First-principles data

At the PBEsol level, Mg3Hf2Ta2S8 (space group P2/m, monoclinic) shows a density of 6.75 g/cm³.
At the r2SCAN level, GdFe2Ge2 (space group I4/mmm, tetragonal) (remark: the magnetic order is undecided) shows a largest atomic moment of 7.07 μB, a magnetisation of 1.71 T, a size of the spin polarisation at Fermi level of 5 % and a lead of parallel spins over the best other order of 3 meV per magnetic atom.
At the a learned potential, on a structure that the potential relaxed and DFT didn't level, Li2V4O9 (space group P4/n, tetragonal) shows a volume by a learned potential, on a structure that it relaxed and DFT didn't of 15.44 Å³ per atom, a formation energy by a learned potential, on a structure that it relaxed and DFT didn't of -2.467 eV per atom and an energy above rivals by a learned potential, on a structure that it relaxed and DFT didn't of 50 meV per atom.
At the r2SCAN level, Sr2NiOsO6 (space group P21/c) shows a formation energy of -2.08 eV per atom.